| Crystal | Case | Functional | Remark | Calculated band gap [eV] |
|---|---|---|---|---|
| Ruddlesden-Popper Sr$_{5}$Ti$_{4}$O$_{13}$ with Sr-site Pb substitution (x = 2/2 per formula unit) | lowest-energy configuration found, relaxed to zero stress, space group P$\bar{1}$ | HSE06 on r2SCAN+rVV10 geometries | not checked against measurements | 2.75 |
| BaZrO$_{3}$ perovskite with 2 Bi on Ba sites and 1 barium vacancy per 8 f.u. | lowest-energy configuration found, relaxed to zero stress, space group P4mm | HSE06 on r2SCAN+rVV10 geometries | not checked against measurements | 5.00 |